First-principles data

| Crystal | Space group | Case | Theory | Remark | Result |
|---|---|---|---|---|---|
| tetragonal SnO₂ (P42/mnm) doped with 5.7×10²⁰ cm⁻³ Se (1.04% of the O sites) | - | periodic array of neutral dopants, at the undoped r2SCAN lattice, site symmetry m, no spin-orbit coupling | TASK on r2SCAN geometries | not checked against measurements; another form is close in energy, and other methods may prefer it | dopant scattering potential for electrons (rms matrix element times cell volume, between states 0.57 Å⁻¹ apart and 1.07 eV from the band edge) 40 eV Å³ |
| oxygen ingress at the (0001) face of ruthenium | - | the most weakly bound atom of an adsorbed layer of 10.5 O atoms/nm² (6 per cell), with the others left on the surface, from its most stable site on the surface to that up to 2.15 Å deep | BEEF-vdW on rescaled rev-vdW-DF2 geometries | not checked against measurements | overall barrier (without zero-point energy) 3.63 eV |
| α-cristobalite SiO₂(101) surface with 4.9 single silanol groups/nm² | - | reaction Sn-O-H* + Sn(NMe2)4 → Sn-O-Sn(NMe2)3* + HNMe2 (next cycle's ligand exchange; following O-H* + SnCl4 → O-SnCl3* + HCl and then O-SnCl3* + H2O → O-SnCl2(OH)* + HCl and then O-SnCl2(OH)* + H2O → O-SnCl(OH)2* + HCl and then O-SnCl(OH)2* + H2O → O-Sn(OH)3* + HCl; the grafted Sn is bonded to one O and one OH of the surface), 1.63 nm² cell | HSE06-D3(BJ)//r2SCAN+rVV10 | not checked against measurements; the starting surface has a lower form | adsorption energy before reaction (negative if bound) -1.83 eV; reaction energy (from the separated reactants to the separated products) -1.14 eV; reaction energy (from the separated reactants to the separated products, at the best site found) -1.57 eV; reaction energy (from the separated reactants to the adsorbed products, before desorption) -2.46 eV; desorption energy of the gaseous product 1.33 eV |
| CHC(O)CC(CH)O_ads on iridium (100) | - | - | r2SCAN+rVV10//rev-vdW-DF2 | the same calculation in rev-vdW-DF2 missed its lab check | formation energy (against CH4(g), H2O(g) and H2(g)) 5.80 eV |
| gaseous SiFI3 | - | - | ωB97X-D3(BJ) | - | dipole moment 0.91 D |
| bixbyite In₂O₃ | - | In-site Co, on the In site with 6 O neighbours at a mean 2.18 Å, net spin 1 μB at charge +1 and 2 μB at charge 0, in a metastable form at charge 0 | HSE06 | a lower electronic state was found; the host also self-traps holes; such energies were too low in their lab check | vertical emission energy if radiative (hole capture at charge 0) 0.25 eV; vertical photoionization energy (hole release from charge +1) 2.23 eV |
| gaseous Cr(tBu-amd)2(C4H6N3) (C4H6N3 has SMILES Cc1n[n-]c(C)n1) | - | from the crystal with space group C2/c, 2 formula units per primitive cell | r2SCAN on an unrelaxed geometry taken from a crystal | - | energy of the S = 1/2 state relative to the S = 3/2 state 103 kJ/mol; energy of the S = 5/2 state relative to the S = 3/2 state 330 kJ/mol |
| the reaction Hf(N(CH3)2)(NH3)(Cp)* → Hf(N(CH3)2)(NH2)(Cp)* + H* on Hf/N-terminated HfN(100) | - | - | r2SCAN+rVV10//rev-vdW-DF2 | this method puts whole depositions too far uphill | reaction energy (each species adsorbed separately) -2.05 eV |
| 4H-SiC | - | S–vacancy complex (S_C–V_Si), 4H polytype, charge -2, on the Si site with 4 C at 1.88 to 1.89 Å and the C site with 4 Si at 1.88 to 1.90 Å, atom: Si with 3 C at 1.84 to 1.87 Å and 1 S at 2.19 Å, 2.2 Å from the defect | HSE06 ΔSCF on r2SCAN geometries | such values missed their lab check; the frozen core may make Si's shifts 10 to 20% too large | core-level Si 2p binding-energy shift (relative to the same site in the perfect crystal) -0.31 eV; core-level Si 2p binding-energy shift (relative to the mean over Si's sites in the perfect crystal) -0.29 eV |
| rutile TiO₂ | P4₂/mnm, no. 136 | Ti-site Co, charge +1, spin 1, about C1 symmetry, nucleus: O with 3 Ti at 1.93 to 1.99 Å, 2.83 Å from the atom with the most spin, mean of 2 alike | r2SCAN on HSE06 geometries | this charge is never the stable one | quadrupole coupling eQVzz/h of ¹⁷O 1.32 MHz; net spin on the atom (in its Voronoi cell) 0.019 electrons |
| one Br atom on free-standing graphene with one N_4V_2 centre (a divacancy whose 4 rim atoms are N) | - | where it lands | r2SCAN+rVV10 | within the noise | harmonic wavenumber of the guest with the sheet held still (highest mode) 83 cm-1; harmonic wavenumber of the guest with the sheet held still (2nd highest mode) 53 cm-1; harmonic wavenumber of the guest with the sheet held still (3rd highest mode) 43 cm-1 |
| gas-phase ligand exchange Cu(P(CH3)3)(acac) + SiH2Cl2 → Cu(P(CH3)3)Cl + SiH2ClOC(CH3)(CHC(CH3)(O)) | - | acac: acetylacetonate | PW6B95-D3(BJ)//ωB97X-D3(BJ) | not checked against measurements | activation enthalpy at 298 K (from separated reactants, singlet path) -2.7 kJ/mol |